1. trigonal RbCaInCl6 in P-31c: r2SCAN+rVV10 average Bader charge of Rb 0.89 e, average Bader charge of Ca 1.60 e, average Bader charge of In 1.76 e, average Bader charge of Cl -0.71 e
2. Ru3Si in P4/mmm: r²SCAN average Bader charge of Ru -0.30 e, average Bader charge of Si 0.90 e
3. trigonal V2Mn4Ga3 in P-3m1: r²SCAN average Bader charge of V 0.60 e, average Bader charge of Mn 0.05 e, average Bader charge of Ga -0.47 e
4. monoclinic HgSb2S4 in C2/m: r2SCAN+rVV10 average Bader charge of Hg 0.57 e, average Bader charge of Sb 1.29 e, average Bader charge of S -0.79 e
5. (S8)3(AsBr3) in R3m: r2SCAN+rVV10 average Bader charge of As 1.01 e, average Bader charge of S 0.00 e, average Bader charge of Br -0.34 e
6. tetragonal Y2AgAu3Al4 in P-4m2: r²SCAN average Bader charge of Y 1.76 e, average Bader charge of Ag -1.23 e, average Bader charge of Au -2.87 e, average Bader charge of Al 1.58 e
7. orthorhombic ScPtZn in Cmcm: r²SCAN average Bader charge of Sc 1.66 e, average Bader charge of Pt -1.78 e, average Bader charge of Zn 0.12 e
8. trigonal FrK2H3 in P-3m1: r2SCAN+rVV10 average Bader charge of Fr 0.74 e, average Bader charge of K 0.79 e, average Bader charge of H -0.77 e